Simulation summary

At the DFT (r2SCAN) level, trigonal Al2GaN3 (P-3m1, trigonal) ([0001]–[1-100] shear strain: +3.6%) shows a minimum optical phonon frequency ω_min at the Γ point (imaginary modes negative) of 144.0 1/cm, a lattice thermal conductivity at 300 K, averaged over x, y and z of 20.83 W/mK, an in-plane (⊥ c) lattice thermal conductivity at 300 K of 22.34 W/mK, a lattice thermal conductivity in the c direction at 300 K of 17.80 W/mK and a mean κ_lat of the monoisotopic crystal at T = 300 K of 20.97 W/mK.

According to DFT (PBEsol), trigonal Al2In2PSb3 (P3m1, trigonal) (with the lattice vectors of In2Ga2PSb3) has a minimum optical phonon frequency ω_min at the Γ point (imaginary modes negative) of 29.82 1/cm.

At the PET-OMat-S (machine-learned potential) level, orthorhombic ordered Ga0.4Al0.6N (Imm2, orthorhombic) shows a minimum optical phonon frequency ω_min at the Γ point (imaginary modes negative) of 136.4 1/cm, a lattice thermal conductivity at 300 K, averaged over x, y and z of 85.29 W/mK and a mean κ_lat of the monoisotopic crystal at T = 300 K of 89.65 W/mK.

At the rVV10 level, rhombohedral TiSSe (R-3m, rhombohedral) shows a minimum optical phonon frequency ω_min at the Γ point (imaginary modes negative) of 25.00 1/cm.

At the PET-MAD-S 1.6 (machine-learned potential) level, orthorhombic Cd2Be2STe3 (Pmm2, orthorhombic) (with the lattice vectors of Be2Hg2STe3) shows a minimum optical phonon frequency ω_min at the Γ point (imaginary modes negative) of 30.23 1/cm.

According to PET-OMat-S (machine-learned potential), rhombohedral NbCs3SeTe3 (R3m, rhombohedral) has a minimum optical phonon frequency ω_min at the Γ point (imaginary modes negative) of 24.14 1/cm.

According to DFT (r2SCAN), monoclinic InCsSe (C2/m, monoclinic) has a minimum optical phonon frequency ω_min at the Γ point (imaginary modes negative) of 30.70 1/cm, a direction-averaged optical dielectric constant of 4.949 and an orientationally averaged refractive index in the long-wavelength limit of 2.225.

At the DFT (r2SCAN) level, Mg3Mn2HgS6 (P3m1) (remark: not the ground state) shows a minimum optical phonon frequency ω_min at the Γ point (imaginary modes negative) of 25.03 1/cm.